compound & space group & case & method & remark & C_Q(¹⁴N) [MHz] & N↑ − N↓ in the atom's Voronoi cell [electrons] \\
\hline
wurtzite AlN & - & silicon incorporated on the nitrogen sublattice, charge +1, spin 1, about Cs symmetry, nucleus: N with 4 Al at 1.86 to 1.90 Å, 3.04 Å from the atom with the most spin, mean of 2 alike & r2SCAN on HSE06 geometries & - & 0.25 & 0.090 \\
β-Si3N4 & P6_3/m & antimony incorporated on the nitrogen sublattice, charge -3, spin 1/2, on the N site with 3 Si at a mean 1.74 Å, about C1 symmetry, nucleus: N with 3 Si at 1.71 to 1.82 Å, 4.61 Å from the atom with the most spin & r2SCAN on HSE06 geometries & this charge is never the stable one & -2.29 & 0.029 \\